When Zr₂N₂Se [Immm, orthorhombic] is calculated with r²SCAN shifted to the HSE06 gap, the calculated offset of the absorption onset above the band gap is 0.06 eV, the photon energy hν at the 10 per micron onset of direct absorption is 3.65 eV, the α_direct at λ = 589 nm is 0.00 per μm and the theoretical maximum power conversion efficiency of a 0.5 μm thick solar cell from direct absorption is 11.0 %.
When Hf₅Co₄ [C2/m, monoclinic] is calculated with r2SCAN meta-GGA, the magnetization M is 0.00 Bohr magnetons per atom.
We ran r²SCAN shifted to the HSE06 gap on RaGd₂F₈ [C2/m, monoclinic] and found that its 589 nm refractive index for polarization 36° off the c-axis is 1.55, its real part of the refractive index at 589 nm with the electric field 27° off the a axis is 1.56 and its index of refraction for b-polarized light (589 nm) is 1.57.
We ran r²SCAN+rVV10 on C₁₁H₁₃CrNO₅S [P1̄, triclinic] and found that its average QTAIM charge of N is -1.29 e, its average QTAIM charge of H is 0.10 e, its average QTAIM charge of Cr is 1.25 e, its average QTAIM charge of C is 0.44 e, its average QTAIM charge of O is -1.23 e and its average QTAIM charge of S is 0.06 e.
We ran r²SCAN+SOC on Na₂N₂O₃·H₂O [Pbcm, orthorhombic] and found that its Eg (r2SCAN+SOC) is 3.36 eV.
When Y₄HfN₅ [I4, tetragonal] is calculated with r2SCAN meta-GGA, the color coordinate L* is 42, the CIELAB red-green coordinate a* is -7, the b* value is -21 and the chroma C* is 23.
We ran r2SCAN meta-GGA on Sr6ZnGa3 [P21/m] and found that its Zn 3d orbital occupancy per atom is 10, its EF-referenced center of mass of the occupied Zn 3d partial DOS is -7.14 eV, its Ga 4s orbital occupancy per atom is 1.5, its EF-referenced center of mass of the occupied Ga 4s partial DOS is -5.73 eV, its Ga 4p orbital occupancy per atom is 3.1 and its EF-referenced center of mass of the occupied Ga 4p partial DOS is -1.21 eV.
When Cs2TeS3 [P21/c] is calculated with r²SCAN+rVV10, the linear pressure coefficient of Eg is -45.4 meV/GPa, the calculated bandgap volume deformation potential αV is 0.58 eV, the calculated direct-gap volume deformation potential aV is 0.51 eV and the bulk modulus (K) is 12.7 GPa.